Simulation summary

At the r²SCAN + transition-state theory with a kT/h prefactor level, an O vacancy near the SiO2/strained-Si0.5Ge0.5(001) interface, strain set by Si (5.7 Å into the amorphous SiO2 from interface 1, total charge 0, reaction: Si-Si + a free H atom → Si• + H-Si, or a bridge of H) (remark: one path at one site in one model; not checked against measurements) shows a log10 of the zero-point-corrected reverse rate per second (at 125 °C) of -6.2 and a log10 of the zero-point-corrected reverse rate per second (at 400 °C) of 1.8.
According to r²SCAN with half a core hole, an O atom (neighbours Ga at 2.01 Å (which has 5 O), In at 2.14 Å (5 O), In at 2.15 Å (6 O), In at 2.37 Å (6 O)) in amorphous InGaO_x (In/Ga = 2/1) (quenched structure 4, no defects, broadening of 1 eV, energy axis shifted so the ZnO peak matches experiment) (remark: not checked against measurements; a learned potential made the glass) has a peak cross-section of the O K-edge absorption (1st of 3 peaks) of 1.10 Mb, a peak cross-section of the O K-edge absorption (2nd of 3 peaks) of 0.71 Mb and a peak cross-section of the O K-edge absorption (3rd of 3 peaks) of 0.93 Mb.
At the HSE06 level, a Zn-for-Si substitution in 3C-SiC [F-43m] (3C polytype, charge -1, spin 1/2, about C3v symmetry, nucleus: Zn with 4 C at 2.01 to 2.19 Å, part of the defect, 2.19 Å from the atom with the most spin) (remark: the isotropic part lacks core polarization) shows an isotropic ⁶⁷Zn hyperfine coupling a of -36.8 MHz and an axial ⁶⁷Zn hyperfine coupling b (A∥ = a + 2b) of 11.4 MHz.
According to harmonic transition-state theory on r²SCAN+rVV10//rev-vdW-DF2, the reaction Rh(cod)(Cp)* → Rh(Cp)* + cod* on Rh(211) precovered with 7.3 CO per nm² (1.78 nm² cell, cod: 1,5-cyclooctadiene) (remark: the same calculation in rev-vdW-DF2 missed its lab check on clean surfaces' barriers; an adsorbate's ring lies on the surface, and has nearly left its metal; the barrier may be far too high, as the path may not begin at the reactant's lowest pose; DFT didn't follow the whole path; the slab's lower magnetic state isn't used; may be too fast, as any rise to the separated fragments isn't counted) has a log10 of the forward rate constant in s⁻¹ (200 °C) of 3.9, a log10 of the forward rate constant in s⁻¹ (300 °C) of 5.5 and a log10 of the forward rate constant in s⁻¹ (400 °C) of 6.6.